Computed values

[r2SCAN ΔSCF on r2SCAN+rVV10 geometries] adsorbate-free β-Ga2O3(010), surface Ga atom (bonded to 3 O, and to O of the adsorbate; level with the adsorbate-free surface's top heavy atom) beside the adsorbed product of the step H2O → OH* + H* (H2O dissociates at a bond to H), surface coverage 0.73 nm⁻² (remark: its lab check passed, but had no case like this; the surface is metastable, as it has a lower form; the product may have lower forms): core-level Ga 2p3/2 binding-energy shift (relative to the substrate's own line) = 0.20 eV, initial-state part of the Ga 2p3/2 shift (relative to the substrate's own line) = 0.07 eV, final-state (screening) part of the Ga 2p3/2 shift (relative to the substrate's own line) = 0.13 eV
[PBEsol ΔSCF on r2SCAN+rVV10 geometries] GaN(10-10) (clean surface), surface Ga atom (bonded to 3 N, and to I of the adsorbate; 0.1 Å below the adsorbate-free surface's top heavy atom) beside reacted SiH2I2 (split into H2ISi (on Ga and N) and I (on Ga)), surface coverage 1.01 nm⁻² (remark: its lab check passed, but had no case like this; other products may be lower): core-level Ga 2p3/2 binding-energy shift (relative to the substrate's own line) = 0.27 eV